| formula | space group | case | theory | result | expt. |
|---|---|---|---|---|---|
| fcc ruthenium metal | - | - | AM05 | bulk modulus 347 GPa | Ru (hexagonal, P63/mmc): bulk modulus 321 GPa |
| BaScCuSe3 | Cmcm | +3% uniaxial strain along [100] | GGA-PBEsol | volume 23.6 Å³/atom | - |
| FeCo2Ge4 | C2/m, #12 | under biaxial strain of +0.8% in the (001) plane | GGA-PBEsol | density of states within about 0.2 eV of the Fermi level 0.561 states/eV per atom; spin polarisation near the Fermi level -25.39 %; largest spin moment on one atom 0.353 μB; energy relative to the unstrained cell 1.336 meV/atom; mean in-plane stress, positive in tension 1.821 GPa | - |
| Pb3GeS3Se | R3m, #160 | - | r2SCAN meta-GGA | density 7.040 g/cm³; mean distance to the nearest neighbour 2.865 Å; lattice constant a 4.146 Å; lattice constant c 41.32 Å; mean distance from the Ge site to its 6 nearest neighbours 2.800 Å | - |
| CsKPdSi2 | P3m1 | on the lattice of CsRbPdSi2 | HSE06 hybrid DFT | calculated smallest direct gap 1.005 eV | - |
| Hf5CN4 | R-3m | - | MACE-MPA-0 (machine-learned potential) | bulk modulus 274 GPa | - |
| In3Ga4SbAs6 | Cm, #8 | under biaxial strain of -1% in the (001) plane | HSE06 hybrid DFT | calculated band gap 0.35 eV | - |
| Mn3Ge | P6_3/mmc, #194 | [1-100] axis strained uniaxially by +2.4% | SevenNet-0 (machine-learned potential) | energy relative to the unstrained cell 2.365 meV/atom; uniaxial stress, positive in tension 2.640 GPa | - |
| β-vanadia | - | under biaxial strain of +2% in the (001) plane | PET-OMAD-S+D3(BJ) (machine-learned potential) | energy relative to the unstrained cell 7.001 meV/atom; mean in-plane stress, positive in tension 4.913 GPa | - |
| MgSn3S4 | R-3m, #166 | - | SevenNet-l3i5 (machine-learned potential) | formation energy -0.62 eV/atom | - |
| perovskite bismuth indate | Pna2_1, #33 | under biaxial strain of +0.75% in the (100) plane | GGA-PBEsol | median energy of the optical transitions 5.642 eV; energy relative to the unstrained cell 0.412 meV/atom; mean in-plane stress, positive in tension 0.856 GPa | - |
| HfGa2-type TiAl2 | - | under biaxial strain of -0.75% in the (001) plane | r2SCAN meta-GGA | density of states within about 0.4 eV of the Fermi level 0.417 states/eV per atom; energy relative to the unstrained cell 1.615 meV/atom; mean in-plane stress, positive in tension -1.965 GPa | - |